First-principles data

Mg4NiAu2 (space group No. 166)
functional: r²SCAN
mean Bader charge (Mg): 1.56 e
mean Bader charge (Ni): -1.02 e
mean Bader charge (Au): -2.61 e

Ba2InGeTe5 (space group No. 36)
functional: r²SCAN+rVV10
mean Bader charge (Ba): 1.40 e
mean Bader charge (In): 0.79 e
mean Bader charge (Ge): 0.47 e
mean Bader charge (Te): -0.81 e

Cs2KPdF6 (space group No. 139)
functional: r²SCAN
mean Bader charge (Cs): 0.92 e
mean Bader charge (K): 0.89 e
mean Bader charge (Pd): 1.59 e
mean Bader charge (F): -0.72 e

TaNiRuPd (space group No. 47)
functional: r²SCAN
mean Bader charge (Ta): 1.45 e
mean Bader charge (Ni): -0.19 e
mean Bader charge (Ru): -0.57 e
mean Bader charge (Pd): -0.68 e

RbMgVCl6 (space group No. 5)
functional: r²SCAN+U+rVV10
mean Bader charge (Rb): 0.89 e
mean Bader charge (Mg): 1.74 e
mean Bader charge (V): 1.80 e
mean Bader charge (Cl): -0.74 e

Ta4InC3 (space group No. 194)
functional: r²SCAN
mean Bader charge (Ta): 1.61 e
mean Bader charge (In): -0.45 e
mean Bader charge (C): -2.00 e

AgAu3Sn (space group No. 63)
functional: r²SCAN
mean Bader charge (Ag): 0.23 e
mean Bader charge (Au): -0.35 e
mean Bader charge (Sn): 0.81 e

Sr4Mg3Al (space group No. 123)
functional: r²SCAN
mean Bader charge (Sr): 1.17 e
mean Bader charge (Mg): -1.04 e
mean Bader charge (Al): -1.56 e

AcFePuO6 (space group No. 149)
functional: r²SCAN+U
mean Bader charge (Fe): 1.92 e
mean Bader charge (Ac): 2.41 e
mean Bader charge (Pu): 2.66 e
mean Bader charge (O): -1.17 e

ScRu2Ga (space group No. 123)
functional: r²SCAN
mean Bader charge (Sc): 1.50 e
mean Bader charge (Ru): -0.85 e
mean Bader charge (Ga): 0.20 e

KAsTeO6 (space group No. 149)
functional: r²SCAN
mean Bader charge (K): 0.90 e
mean Bader charge (As): 2.84 e
mean Bader charge (Te): 3.40 e
mean Bader charge (O): -1.19 e

PdCu2Zn6 (space group No. 189)
functional: r²SCAN
mean Bader charge (Pd): -0.63 e
mean Bader charge (Cu): -0.24 e
mean Bader charge (Zn): 0.18 e